DFT results

Q: What does DFT (r2SCAN) give for the Σ73 (830)[001] symmetric tilt grain boundary in fcc Rh?
A: The minimum Rh–Rh separation is 2.33 Å.